Task: estimate the PBE+D3(BJ) result for ordered Bi<sub>2</sub>Te<sub>0.5</sub>Se<sub>2.5</sub> (R3m) (remark: doubtful: the cell and its end members may not have kept one structure).
Answer: mixing enthalpy with respect to R-3m Bi<sub>2</sub>Te<sub>3</sub> and R-3m Bi<sub>2</sub>Se<sub>3</sub> -2.369 meV/atom